Computed values

[r2SCAN+rVV10] Al2Mn4Bi2PbCaO16 [Pm], (100) facet: surface energy per unit area = 0.35 J/m²
[HSE06] Lu2Si3O3N4 [P-42_1m]: calculated minimum vertical gap between the valence and conduction bands = 4.63 eV
[HSEsol] Cs16Ag7Bi8GaCl48 [Fm-3m]: calculated energy band gap = 2.21 eV
[r2SCAN+rVV10] PtZnSe2 [P4_2/mmc]: mass density = 7.91 g/cm3, formation energy with respect to competing phases = 117 meV atom⁻¹, cohesive energy E_c = 3.79 eV per atom